First-principles data

| compound | method | remark | log10(k_des/s⁻¹) at 200 °C | log10(k_des/s⁻¹) at 300 °C | log10(k_des/s⁻¹) at 400 °C |
|---|---|---|---|---|---|
| SiO adsorbed on Ni-terminated δ-Ni2Si(100) (axes b < a < c) | detailed balance with unit sticking on rev-vdW-DF2 | this method missed its lab check on binding energies | -9.2 | -4.7 | -1.6 |